First-principles data

monoclinic HfO₂ with a fluorinated (001) face carrying bridging fluorine at an areal density of 7.6 nm⁻², N atom (in H6NSi2; bonded to 2 Si, and to Hf of the surface) of reacted trisilylamine (split into H6NSi2 (on Hf) and SiH3 (on O)), 0.95 nm⁻² coverage / r²SCAN+rVV10 (remark: one of several forms of this termination; the surface is metastable, as it has a lower form; other products may be lower) / min. N-Si bond distance 1.71 angstrom / longest N–Si bond length 1.73 angstrom / interatomic distance of the N-Hf bond (adsorbate to substrate) 2.10 angstrom / z coordinate relative to the highest non-hydrogen atom of the slab without adsorbate 1.0 angstrom
hydroxylated (001) surface of anatase TiO₂ with 4.7 terminal OH groups per nm², N atom (bonded to 3 Si, and to Ti of the surface) of intact adsorbed trisilylamine, 0.78 nm⁻² coverage / r²SCAN+rVV10 (remark: the real surface's full reconstruction is left out) / min. N-Si bond distance 1.76 angstrom / longest N–Si bond length 1.91 angstrom / interatomic distance of the N-Ti bond (adsorbate to substrate) 2.26 angstrom / z coordinate relative to the highest non-hydrogen atom of the slab without adsorbate 0.7 angstrom